Calculated properties

Q: What does rev-vdW-DF2 give for the elementary step CH3CH2OH* → CH3CHOH* + H* on Ru(0001) precovered with 1.9 cyclopentadienyl groups per nm² (1.59 nm² of surface per periodic cell) (remark: this method missed its lab check on clean surfaces' barriers; the clean surface's cell may differ in width)?
A: The difference in gas-referenced transition-state energy between the covered and clean surfaces (covered − clean) is 0.23 eV.

Q: What does rev-vdW-DF2 give for the reaction Ir(C2H4)2(acac)* → Ir(C2H4)(acac)* + C2H4* on Ir(211) precovered with 2.2 B per nm² (1.82 nm² cell, acac: acetylacetonate) (remark: this method missed its lab check on clean surfaces' barriers; DFT didn't follow the whole path; the clean surface's value is doubtful)?
A: The difference in gas-referenced transition-state energy between the covered and clean surfaces (covered − clean) is 0.08 eV.

Task: estimate the r2SCAN+rVV10//rev-vdW-DF2 result for CH3CH2I* → CH3CHI* + H* on EtCp-precovered Mo(110) (2.3 EtCp/nm²) (1.75 nm² of surface per periodic cell) (remark: the same calculation in rev-vdW-DF2 missed its lab check on clean surfaces' barriers; the clean surface's value is doubtful; a reactant or product has no intact minimum; the clean surface's cell may differ in width; further bonds break past the saddle).
Answer: difference in gas-referenced transition-state energy between the covered and clean surfaces (covered − clean) 1.38 eV